Calculated properties

Formula; Space group; Case; Functional; Remark; Result
a free-standing (112) film of 8 cation layers cut from tetragonal (P42/nmc) ZrO2; -; indexed on a 3.6 × 3.6 × 5.2 Å cell, with 1 H2O taken up on each face per 37 Å² cell; one-shot HSE06 on r2SCAN+rVV10 orbitals and geometries; "the same calculation in r2SCAN+rVV10 missed its lab check; it may have no barrier to the lower form; only metastable"; "surface energy γ (mean of both faces, relative to the crystal and free H2O at 0 K) 0.59 J/m²; ΔE_ads per H2O vs. the bare slab (exothermic if negative) -2.344 eV"
freestanding (011)-oriented Hf0.5Zr0.5O2 thin film 8 cation layers thick, cut from the ferroelectric orthorhombic Pca2_1 phase; -; polar axis c, Hf and Zr in alternate planes, in-plane lattice relaxed, with areas as cut, with 1 × (OH⁻ added on the positive face and H⁺ added on the negative face) per 37 Å² cell; LDA on r2SCAN+rVV10 geometries; not checked against measurements; "surface energy γ (mean of both faces, relative to the crystal and free H2O at 0 K) 1.18 J/m²; ΔE vs. bulk m-phase (P21/c) and free H2O at 0 K 388.5 meV per cation; E_rel of the parent crystal (reference: bulk monoclinic P21/c) 43.3 meV per cation"
freestanding (101)-oriented HfO2 thin film 8 cation layers thick, cut from the ferroelectric orthorhombic Pca2_1 phase; -; polar c axis, -3% in-plane biaxial strain, 1 OH⁻ on the P+ face and 1 H⁺ on the P− face per 34 Å²; one-shot HSE06 on r2SCAN+rVV10 orbitals and geometries; not checked against measurements; "surface energy γ (mean of both faces, relative to the equally strained crystal and free H2O at 0 K) 1.13 J/m²; energy relative to the bulk monoclinic (P21/c) phase without strain and free H2O at 0 K 462.3 meV per cation; parent-crystal energy at the film's strain, referenced to the bulk monoclinic P21/c phase at zero strain 159.9 meV per cation"
cobalt disilicide (132); -; fluorite structure, unreconstructed, vicinal to (111), terraces terminated by a complete Si-Co-Si trilayer, most stable edge termination in PBEsol at mid-range chemical potentials, lowest-coordinated atom 5-fold Si, Si excess of 1 per period relative to bulk plus terraces; PBEsol; not checked against measurements; surface energy γ (chemical potentials midway between the pure elements' limits) 2.03 J/m²
zirconium trialuminide (103); I4/mmm; outer planes as cut: Al/Zr/Al/Al at depths of 0.0/0.5/0.8/1.2 Å, axes: 4.0 × 4.0 × 17.3 Å; rev-vdW-DF2; not checked against measurements; "surface energy γ (at mid-range chemical potentials) 2.00 J/m²; surface energy γ (Al-poor limit) 2.03 J/m²; surface energy γ (Al-rich limit) 1.96 J/m²"
anatase TiO2 (110) (bulk I41/amd, free-standing slab, 12 cation layers); -; H2O coverage of 1 per 25 Å² on each side; PBEsol on r2SCAN+rVV10 geometries; the same calculation in r2SCAN+rVV10 missed its lab check; "surface energy γ (mean of both faces, relative to the crystal and free H2O at 0 K) 0.28 J/m²; ΔE_ads per H2O vs. the bare slab (exothermic if negative) -1.447 eV"
(10-10) slab in vacuum with 6 cation layers cleaved from bulk wurtzite ZnO (space group P6_3mc); -; (2×1) surface cell of 34 Å², 3 H2O adsorbed per side; one-shot HSE06 on r2SCAN+rVV10 orbitals and geometries; the same calculation in r2SCAN+rVV10 missed its lab check; "surface energy γ (mean of both faces, relative to the crystal and free H2O at 0 K) -0.44 J/m²; ΔE_ads per H2O vs. the bare slab (exothermic if negative) -1.012 eV"
hafnium monosilicide (111); Pnma; outer planes as cut: Si/Hf/Hf/Si at depths of 0.0/0.3/0.6/0.9 Å, axes: 6.9 × 3.8 × 5.2 Å; r2SCAN+rVV10//rev-vdW-DF2; not checked against measurements; surface energy γ 2.52 J/m²